Simulation summary

## SrMgLa2O5 (space group Immm)
PBEsol+D3 results
harmonic mean of the directional hole effective masses: 1.477 m0

## LaGeNbO<sub>6</sub> (space group P-31c, #163)
TM results
remark: doubtful
harmonic mean of the directional hole effective masses: 3.361 m0

## tetragonal calcium titanate (space group I4/mcm, #140), under uniaxial strain of +2.4% in the [100] direction
HSE06 results
remark: doubtful
harmonic mean of the directional hole effective masses: 1.720 m0

## PbZrO<sub>3</sub> (lead zirconate) (space group P2<sub>1</sub>/m, #11), +2.4% uniaxial deformation along [010], cell otherwise fixed
r2SCAN results
remark: doubtful
harmonic mean of the directional hole effective masses: 1.067 m0

## Ga<sub>2</sub>Al<sub>3</sub>PAs<sub>4</sub> (space group Imm2, #44)
PBEsol results
harmonic mean of the directional hole effective masses: 0.204 m0

## Zr<sub>3</sub>Pt<sub>2</sub>NiSi<sub>3</sub> (space group P3m1, #156)
TASK results
harmonic mean of the directional hole effective masses: 0.685 m0

## Cs<sub>2</sub>LuScS<sub>4</sub> (space group R-3m, #166)
PBEsol results
harmonic mean of the directional hole effective masses: 0.512 m0
arithmetic mean of the Voigt and Reuss shear moduli: 30.41 GPa
VRH Young's modulus: 75.59 GPa
elastic stiffness c11: 88.85 GPa
elastic stiffness c12: 24.76 GPa

## Na3TeF (space group Pm-3m), +1.5% biaxial strain in the (001) plane
PBEsol results
harmonic mean of the directional hole effective masses: 0.765 m0
energy difference ΔE with respect to the unstrained lattice: 1.529 meV atom⁻¹
avg. in-plane stress (+ = tension): 0.955 GPa

## CsY2Br7 (space group Cmmm)
r2SCAN results
remark: doubtful
harmonic mean of the directional hole effective masses: 0.945 m0

## YNbO<sub>4</sub> (yttrium niobate) (space group P-4m2, #115)
TPSS results
harmonic mean of the directional hole effective masses: 1.320 m0

## HfCl<sub>4</sub> (hafnium tetrachloride) (space group P2/c, #13), -1% isotropic strain within the (001) plane
SCAN results
remark: doubtful
harmonic mean of the directional hole effective masses: 1.685 m0

## Ba2SnO4 (space group Fddd)
LDA results
remark: doubtful
harmonic mean of the directional hole effective masses: 1.868 m0

## pyrite-type TiO2 (space group Pa-3)
vdW-DF results
harmonic mean of the directional hole effective masses: 0.783 m0
experiment: TiO2 (anatase, I41/amd): hole mass 0.8 m_e

## C<sub>11</sub>H<sub>13</sub>ClN<sub>2</sub>O (space group P-1, #2), under uniaxial strain of +0.5% in the [100] direction
HSE06+D3 results
remark: doubtful
harmonic mean of the directional hole effective masses: 5.855 m0

## Sc<sub>2</sub>In<sub>2</sub>GaN<sub>5</sub> (space group R3m, #160), at 5 gigapascals
SCAN results
remark: doubtful
harmonic mean of the directional hole effective masses: 0.461 m0

## Rb4Te3Se (space group Pm)
r2SCAN results
harmonic mean of the directional hole effective masses: 0.679 m0

## SrAg<sub>2</sub>S<sub>2</sub> (space group C2/c, #15)
r2SCAN+SOC results
remark: doubtful
harmonic mean of the directional hole effective masses: 0.777 m0

## Rb<sub>3</sub>TcO<sub>4</sub> (space group I-42m, #121), under uniaxial strain of -1% in the [100] direction
WC results
remark: doubtful
harmonic mean of the directional hole effective masses: 6.155 m0

## Cs<sub>3</sub>NaNb<sub>4</sub>O<sub>12</sub> (space group Im-3m, #229)
HSE06 results
remark: doubtful
harmonic mean of the directional hole effective masses: 0.962 m0

## SbInO<sub>3</sub> (space group Pnma, #62)
PBEsol results
harmonic mean of the directional hole effective masses: 1.707 m0
arithmetic mean of the Voigt and Reuss shear moduli: 55.49 GPa
VRH Young's modulus: 145.1 GPa
Voigt-Reuss-Hill Poisson ratio ν<sub>VRH</sub>: 0.307
v<sub>L</sub> (polycrystal): 5.296 km s⁻¹

## BaLiBi (space group P6<sub>3</sub>/mmc, #194)
PBEsol+D3 results
harmonic mean of the directional hole effective masses: 0.106 m0

## In<sub>2</sub>HfBr<sub>2</sub>I<sub>4</sub> (space group C2/m, #12), +1.5% isotropic strain within the (100) plane
HSE06 results
remark: doubtful
harmonic mean of the directional hole effective masses: 0.921 m0

## SeS (selenium monosulfide) (space group P1, #1), +3% isotropic strain within the (001) plane
HSE06+D3 results
remark: doubtful
harmonic mean of the directional hole effective masses: 0.901 m0

## ZnSiO<sub>3</sub> (zinc metasilicate) (space group R32, #155), -1% isotropic strain within the (0001) plane
PBEsol+D3 results
remark: doubtful
harmonic mean of the directional hole effective masses: 1.271 m0